Simulation summary

Compound	Space group	System	Functional	Ag site moment, m(Ag) [Bohr magnetons]
Ni	Fm3̄m	solute element Ag at the (111)-oriented free surface, unreconstructed, with the B step (close-packed, with a triangular microfacet), on the vicinal (332) surface with terraces 11.3 Å wide, one Ag per 7.3 Å of step, with Ag in place of a top-layer Ni atom at the step's foot	DFT (PBEsol)	0.0